DFT results

trigonal GeGaBiSe (P3m1)
functional: SCAN
hole conductivity effective mass (directional harmonic mean): 0.257 m₀

trigonal SrZn5Bi4 (P-3m1)
functional: PBEsol
DOS within ~0.2 eV of EF: 0.255 states/eV per atom

tetragonal Ta2Sn (I4/mmm)
functional: PBEsol
formation enthalpy: -0.06 eV/atom

MgTe (P42/mnm)
functional: r²SCAN
median photon energy of the optical transitions: 5.649 eV

orthorhombic Pt2NiAl3 (Ibam)
functional: LDA
formation enthalpy: -0.63 eV/atom

FeB-type MnB (Pnma), +0.75% biaxial strain in the (010) plane
functional: PBEsol
DOS within ~0.2 eV of EF: 0.599 states/eV per atom
spin polarisation of the electronic states near the Fermi level: 34.05 %
maximum local spin moment: 1.818 μB
elastic strain energy: 1.103 meV/atom
⟨σ∥⟩ (tension positive): 3.822 GPa

monoclinic ordered Ta1.5Nb0.5O5 (Cm), under biaxial strain of -1.6% in the (001) plane
functional: HSE06
theoretical direct gap Eg,dir: 3.949 eV
elastic strain energy: 11.66 meV/atom
⟨σ∥⟩ (tension positive): -7.479 GPa

CsNaTeSe (P3m1)
functional: PBEsol
formation enthalpy: -0.76 eV/atom

LaPtAlGe (Cmcm), -1% uniaxial strain along [010]
functional: TM
theoretical band gap: 0.00 eV

In3GaSe3S (Cm), +1% biaxial strain in the (100) plane
functional: r2SCAN+D3(BJ)
atomic volume: 27.9 Å³ per atom

tetragonal Bi8O8Te3S (P4/mmm), sheared by +1.5% between the [110] and [001] axes
functional: HSE06
theoretical direct gap Eg,dir: 1.304 eV

trigonal Cd5ZnSe5Te (P3)
functional: Stillinger-Weber (force field)
remark: without LO-TO splitting
top zone-centre optical mode: 297 cm⁻¹

tetragonal CsTlRuBr6 (P4/nmm)
functional: HSE06
maximum local spin moment: 1.656 μB

tetragonal BaCuPTe4 (I-4)
functional: HSE06
theoretical band gap: 0.89 eV

orthorhombic Tl2FeSe2 (Ibam)
functional: r²SCAN
remark: not the ground state
maximum local spin moment: 3.378 μB

tetragonal Hf4Fe3Ir (P4/mmm)
functional: PBEsol+DMFT
largest long-lived d-shell local moment in the paramagnetic state: 0.428 μB
maximum equal-time d-shell moment: 1.690 μB
quasiparticle mass renormalization: 1.503

tetragonal CoNi3Cu4 (P4mm)
functional: LDA
remark: doubtful: it includes the strain energy of another functional's geometry
formation enthalpy: 0.06 eV/atom

orthorhombic Fe3CoPtNi7 (Pmmm)
functional: EAM (force field)
modulus of rigidity (Hill average): 63.06 GPa
E_VRH: 168.1 GPa
ν_VRH: 0.333
aggregate compressional wave velocity VP: 4.962 km/s
polycrystalline transverse sound velocity: 2.484 km/s
Debye temperature derived from elastic moduli: 370.0 K

orthorhombic Ni6Al5Ga (Cmmm)
functional: MACE-MPA-0 (machine-learned potential)
lowest optical-branch frequency at the BZ center (negative for an imaginary mode): 86.98 cm⁻¹

monoclinic YFeIn (C2/m), P = 6 GPa
functional: PBEsol
DOS within ~0.2 eV of EF: 0.727 states/eV per atom
spin polarisation of the electronic states near the Fermi level: 21.74 %
maximum local spin moment: 0.534 μB

orthorhombic HfSe3 (Cmcm), +1% biaxial (010) strain at constant perpendicular cell length
functional: HSE06+D3
average distance from each atom to its closest neighbor: 2.523 angstrom
minimum first-shell coordination distance d_min of Hf: 2.701 angstrom
d_max from Hf to its first coordination shell: 2.875 angstrom

Fe2MnNi (Fm-3m)
functional: HSE06
bulk modulus B0: 111 GPa

MgTi2O4 (Fd-3m)
functional: LDA
DOS within ~0.4 eV of EF: 0.580 states/eV per atom

orthorhombic CrMnSb2O8 (Cmmm), sheared by +0.75% between the [010] and [100] axes
functional: PET-OMat-S (machine-learned potential)
elastic strain energy: 0.063 meV/atom
shear stress: 0.225 GPa